Calculated properties

crystal, symmetry, case, method, remark, result
Ba2ZrSnO6, No. 225, uniaxial strain ε = +1.5% along [111], PBE, doubtful, orientationally averaged effective hole mass (harmonic average) 1.245 mₑ
HfTi2VO8, No. 6, -, r²SCAN+D3(BJ)-ATM, doubtful, orientationally averaged effective hole mass (harmonic average) 3.213 mₑ
Mg2SbCl, No. 160, -, PBE+D3(BJ), doubtful, orientationally averaged effective hole mass (harmonic average) 0.236 mₑ
CsGeI3, No. 127, -, PBEsol, -, orientationally averaged effective hole mass (harmonic average) 0.035 mₑ
CaZrO2I2, No. 99, at 2 GPa, LDA, doubtful, orientationally averaged effective hole mass (harmonic average) 0.651 mₑ
alpha-quartz SiO2, No. 154, +1.2% (0001) biaxial strain, r²SCAN+D4, doubtful, orientationally averaged effective hole mass (harmonic average) 3.161 mₑ
ordered Mg0.5Zn0.5O, No. 8, "uniaxial [010] strain of +4.5%, laterally clamped", PBE, -, orientationally averaged effective hole mass (harmonic average) 1.118 mₑ; elastic strain energy 14.55 meV per atom; uniaxial stress (tension positive) 8.475 GPa
Cs2LiGaH4F2, No. 12, uniaxial strain ε = +2% along [001], GLLB-SC, doubtful, orientationally averaged effective hole mass (harmonic average) 1.573 mₑ